Computed values

## monoclinic Nb$_3$Ti$_2$N$_5$ (space group C2/m), +1% uniaxial strain along [100]
r²SCAN results
calculated band gap E$_g$: 0.00 eV

## InGa3Sb4 (space group P3m1)
PET-OMat-S (machine-learned potential) results
volume per atom: 31.7 Å3/atom